Calculated properties

Crystal; Space group; Case; Method; Remark; Result
Σ13 (001) twist grain boundary in fcc Ir; -; -; RPBE; not checked against measurements; W_sep (work of separation) 4.02 J/m2
Rh; Fm-3m, #225; [100] tensile deformation with full transverse and shear relaxation; r²SCAN; "run without spin, though a magnetic state lies lower at the highest stress; past the first instability in r2SCAN"; "length of the most stretched Rh–Rh bond at 27.5% tensile strain 3.011 angstrom; length of the most stretched Rh–Rh bond at 30% tensile strain 3.046 angstrom; length of the most stretched Rh–Rh bond at 32.5% tensile strain 3.081 angstrom; length of the most stretched Rh–Rh bond at 35% tensile strain 3.117 angstrom; length of the most stretched Rh–Rh bond at 37.5% tensile strain 3.153 angstrom"